First-principles data

compound  system  method  remark  result
polar orthorhombic (Pca21) HfO2 with Y on 6.25% of the cation sites and Mo on 3.12% of the cation sites  stress-free boundary conditions, one quasirandom Hf29Y2MoO64 simulation cell, whole-cell polarization switching that swaps polar and spacer layers  r²SCAN+rVV10  not checked against measurements; another path to the same state is lower  barrier height for polarization switching 82.9 meV per formula unit
polar orthorhombic (Pca21) HfO2 with Sr on 6.25% of the cation sites and Mo on 6.25% of the cation sites  σ = 0, Hf28Sr2Mo2O64 SQS (one configuration), homogeneous P reversal through Pbcm, O anions traversing the metal planes  DFT-r2SCAN  not checked against measurements  barrier height for polarization switching 149.9 meV per formula unit; end-point energy difference of the switching path (final minus initial) at fixed dopant arrangement 4.3 meV per formula unit; Ps = ΔP/2 along the c axis 71.0 μC/cm2
polar orthorhombic (Pca21) Hf0.5Zr0.5O2 with Ba on 6.25% of the cation sites and Ta on 12.5% of the cation sites  σ = 0, Hf13Zr13Ta4Ba2O64 SQS (one configuration), lowest path found for P reversal of 32 f.u., no constraint on the path  HSE06 on r²SCAN+rVV10 geometries  not checked against measurements; the saddle is unconfirmed  barrier height for polarization switching 3.5 meV per formula unit
polar orthorhombic (Pca21) Hf0.5Zr0.5O2 with La on 6.25% of the cation sites and Ta on 6.25% of the cation sites  uniform switching with polar-spacer interchange, (001) film, ε_biax = 0%, one quasirandom Hf14Zr14La2Ta2O64 cell  DFT (LDA)  not checked against measurements  barrier height for polarization switching 38.5 meV per formula unit; end-point energy difference of the switching path (final minus initial) at fixed dopant arrangement -4.0 meV per formula unit; Ps = ΔP/2 along the c axis 53.9 μC/cm2